Simulation summary

stannite Cu2HgGeS4 [I-42m], Zn_Cu, 1 in 8 by DFT-HSE06 (remark: doubtful: it includes the strain energy of another functional's geometry) → energy of substitution 0.39 eV
BaTaRhO6 [P312], (11-20) facet, 10.5 Å film by DFT-r2SCAN → largest single-site spin moment (m_max) 0.575 Bohr magnetons
MgCd2Hg4Te7 [Cm], Sb_Te (next to 3 Cd and 1 Hg), 1 in 21 by PET-MAD-S 1.6 (machine-learned potential) → energy of substitution 1.30 eV
AlSe [P63mc], sheet, 2 layers by HSE06@PBE → electron affinity χ 3.65 eV